DFT (LDA) predicts that Ti4Nb3WCu4 (space group I4mm) (remark: doubtful: it includes the strain energy of another functional's geometry) has a ΔH_mix relative to TiWCu (P4/nmm) and TiNbCu (P4/nmm) of -1.058 meV per atom.